Simulation summary

Compound	Space group	Method	Remark	Result
SrCaSc4O8	F-43m	r²SCAN+D3(BJ)	-	hole mass (harmonic mean over directions) 1.587 m_e; highest zone-centre vibration of the computed cell 655.3 cm⁻¹; energy of mixing from CaSc2O4 and SrSc2O4 in the Fd-3m structure 3.574 meV/atom
Mn1 P1 Se1	Pmn2_1, #31	DFT (LDA)	doubtful: the gap is so narrow that the bands may be inverted	hole mass (harmonic mean over directions) 1.237 m_e
LiBiTe2	R-3m	DFT-PBEsol	-	hole mass (harmonic mean over directions) 0.920 m_e; shear modulus (Hill average) 20.60 GPa; Young's modulus (Hill average) 51.45 GPa; elastic constant C11 66.59 GPa; elastic constant C12 19.75 GPa
H1 I1 Se1 Ti1	R3m, #160	rVV10	-	hole mass (harmonic mean over directions) 1.669 m_e; shear modulus (Hill average) 22.23 GPa; Young's modulus (Hill average) 56.93 GPa; elastic constant C11 128.1 GPa; elastic constant C12 43.74 GPa
Be1 Cd1 Pb1 S4 Zn1	I-4, #82	vdW-DF3-opt1	-	hole mass (harmonic mean over directions) 0.513 m_e
Be1 Cd2 Se3	P3m1, #156	MS0	-	hole mass (harmonic mean over directions) 0.353 m_e
Br3 Cl1 Hg1 Rb2	Cm, #8	DFT-PBEsol	doubtful: two programs disagree under PBEsol	hole mass (harmonic mean over directions) 1.488 m_e
Ag2 Ba1 Hf1 S2 Se2	C2, #5	DFT-r2SCAN	-	hole mass (harmonic mean over directions) 0.423 m_e; shear modulus (Hill average) 10.94 GPa; Young's modulus (Hill average) 29.61 GPa; highest zone-centre vibration of the computed cell 356.2 cm⁻¹; energy of mixing from BaAg2HfSe4 and BaAg2HfS4 in the I222 structure 3.617 meV/atom; Poisson's ratio (Hill average) 0.353
Ag1 Cs5 I4	I4/mmm, #139	r²SCAN-L	-	hole mass (harmonic mean over directions) 1.061 m_e
BaSr3Sn4O12	P4/mmm	DFT-PBEsol	-	hole mass (harmonic mean over directions) 1.167 m_e; shear modulus (Hill average) 94.68 GPa; Young's modulus (Hill average) 236.3 GPa; elastic constant C11 302.1 GPa; elastic constant C12 83.88 GPa
Rb2 S4 Sc1 Y1	P-3m1, #164	MS-PBEl	-	hole mass (harmonic mean over directions) 0.715 m_e
Be2 Cd1 S4 Zn1	Pm, #6	DFT (LDA)	doubtful	hole mass (harmonic mean over directions) 0.830 m_e
Mo3 S3 Se2 Te1	Cm, #8	mTASK	-	hole mass (harmonic mean over directions) 0.878 m_e
I6 K2 Sc1 Tl1	R3, #146	MVS	-	hole mass (harmonic mean over directions) 1.356 m_e
Ag2SbAlTe4	I-4	BEEF-vdW	-	hole mass (harmonic mean over directions) 0.491 m_e
Ag1 Al1 S4 Zn2	I-42m, #121	r²SCAN+D3(BJ)	-	hole mass (harmonic mean over directions) 0.700 m_e; highest zone-centre vibration of the computed cell 456.5 cm⁻¹
TaV2MoO6	R3	DFT-r2SCAN	doubtful	hole mass (harmonic mean over directions) 4.300 m_e; largest spin moment on one atom 2.112 μB
Ca1 Pb1 Te2	R-3m, #166	DFT (LDA)	-	hole mass (harmonic mean over directions) 0.223 m_e; shear modulus (Hill average) 25.78 GPa; Young's modulus (Hill average) 65.24 GPa; elastic constant C11 77.25 GPa; elastic constant C12 23.19 GPa
Al3 O6 Sc1	P-6m2, #187	SCAN+rVV10	-	hole mass (harmonic mean over directions) 0.898 m_e
Cd1 S5 Se1 Zn5	P3m1, #156	DFT-r2SCAN	-	hole mass (harmonic mean over directions) 0.471 m_e
Cd1 Mg1 Te6 Zn4	P3m1, #156	DFT-PBEsol	-	hole mass (harmonic mean over directions) 0.266 m_e; shear modulus (Hill average) 18.87 GPa; Young's modulus (Hill average) 49.73 GPa; elastic constant C11 74.22 GPa; elastic constant C12 31.57 GPa
B2Al2PAs3	Cm	DFT-r2SCAN	-	hole mass (harmonic mean over directions) 0.310 m_e
LiCa2AsO	P4/mmm	r²SCAN+D3(BJ)	-	hole mass (harmonic mean over directions) 0.193 m_e
Al1 B2 In1 N4	Pm, #6	MS1	-	hole mass (harmonic mean over directions) 0.678 m_e